Calculated properties

[HSE06 ΔSCF on HSE06+D3(BJ) geometries] single-layer WS2 with an amorphous HfO2 overlayer, S atom (bonded to 3 W at 2.37 Å; 3.2 Å from the defect's centre; 1.4 Å into the monolayer WS2 from the other interface) at an S vacancy (charge 0; 1.5 Å into the monolayer WS2 from the interface) in a stack (remark: atoms' shifts narrowly missed their lab check; one small model of the interface): S 2p core-level binding-energy shift relative to the mean line inside the defect-free monolayer WS2 = -0.13 eV
[r2SCAN ΔSCF] zinc-blende ZnS [F-43m], interstitial H next to interstitial H, charge 0, atom: S with 4 Zn at 2.32 to 2.37 Å, 2.8 Å from the defect (remark: such values missed their lab check, which had only other elements): E_B(S 2p) − E_B(S 2p, perfect crystal) = -0.10 eV, S 2p BE shift due to initial-state effects, relative to the perfect lattice = -0.08 eV, ΔE_B(S 2p) due to final-state effects (vs. the pristine host) = -0.02 eV